DFT results

According to r²SCAN, ScFe3C in Pm-3m (remark: With all its spins parallel, the crystal lies 20 meV per spin above this order in r2SCAN, which is far more than in the model. So its spins don't follow the model, and none of these values can be relied on) has a mean spins with what they induce (Fe) of 1.64 μB.
According to HSE, Sc2Ru3Si4 in C2/c has a computed band gap of 0.00 eV.
At the r²SCAN level, NaCu(CO3)2 in R-3 shows a formation energy of -1.37 eV per atom.
At the r²SCAN level, NaCl-type americium monosulfide shows a plasma frequency of 1.77 eV, a rms Fermi velocity of 2.94 ×10⁵ m/s, a resistivity times mean free path of 53.4 ×10⁻¹⁶ Ω m² and a spin polarisation of current of -4 %.